* Ag4Cu3 [I4mm, #107], neutral Cu vacancy (site 2 of 3), 35-atom cell: r2SCAN meta-GGA average outward movement of the atoms coordinating the defect site -0.020 angstrom, max. displacement of host atoms 0.096 angstrom
* (110) InPu surface [P4/mmm, #123], 6.6 Å film: GGA-PBEsol surface energy per unit area 1.1 J/m^2
* Mo3VSe7Te [Cm], sheet, 1 layer: r²SCAN+D3(BJ)-ATM ΔEf -0.6 eV/atom
* Cr3N [P6322, #182]: r2SCAN meta-GGA cell parameter a 4.633 angstrom, lattice parameter c 4.305 angstrom, crystallographic density Dx 7.055 g/cm^3, mean nearest-neighbor separation 1.904 angstrom, separation of the closest pair of atoms 1.904 angstrom
* (11-20) CsLa2O4Rb surface [P-6m2, #187], 5.6 Å film: r²SCAN+D4 EA 0.7 eV
* AuBr3Rb4 [Cmmm, #65], neutral Br vacancy (site 2 of 2), 32-atom cell: r2SCAN meta-GGA total spin moment per cell 1 μ_B, largest on-site spin moment 0.020 μ_B
* Ca2Pt2Sn [Immm], (100) surface, 6.7 Å film: r²SCAN+SOC work function 3.4 eV
* (100) Bi2Se2Te surface [Immm, #71], 10.6 Å film: HSE06 hybrid DFT E_vac − E_VBM 5.3 eV
* CaH2ZnSiO5 [Cc], N substituting for O (site 5 of 5), 1 in 20: HSE06 hybrid DFT (remark: doubtful) calculated largest spacing between adjacent energy levels near the Fermi level 2.653 eV
* O6Si2W [C2/c, #15], Fe atom occupying a W lattice site, 1 in 4: r2SCAN meta-GGA cell parameter a 9.778 angstrom, unit cell dimension b 8.593 angstrom, lattice parameter c 5.220 angstrom, mean distance between the dopant and its 6 nearest neighbours 2.073 angstrom, atomic volume change ΔΩ/Ω0 1.702 %
* Mg2O6WZn [R3, #146], Au atom occupying a Mg lattice site (site 2 of 2), 1 in 8: r²SCAN+rVV10 total spin moment per cell 1 μ_B, largest on-site spin moment 0.506 μ_B
* N8Sc3Ti5 [R-3m, #166]: DFT-LDA electronic density of states near the Fermi level (within about 0.4 eV) 0.348 states/eV per atom
* CsCuNaP [P21/m, #11]: DFT-LDA electron effective mass 0.21 m_e
* Al2Co [Fm-3m, #225]: HSE06 hybrid DFT electronic density of states near the Fermi level (within about 0.4 eV) 0.453 states/eV per atom
* Ti4Nb3Pt2 [P-3m1], neutral H interstitial, 36-atom cell, from the pure elements: SevenNet-0 (machine-learned potential) energy of formation -0.1 eV
* (110) CaHfNi2 surface [P4/mmm, #123], 6.8 Å film: r2SCAN meta-GGA surface energy per unit area 1.2 J/m^2